First-principles data

A Zn atom (bonded to 4 O; 3.88 Å from the defect) at interstitial H (charge -1; as a hydroxyl; nearest metals Zn at 2.5 Å, Zn at 2.5 Å, Ga at 2.7 Å, In at 2.9 Å and Ga at 3.0 Å) in InGaZnO4 (amorphous) was studied in LAK on r²SCAN geometries (remark: such values missed their lab check; a learned potential made the glass; it may ionize in a larger cell; metals trap two of the electrons, and in HSE06 such forms are almost never as stable as charge +1), where its QCC C_Q for Zn-67 equals -13.2 MHz.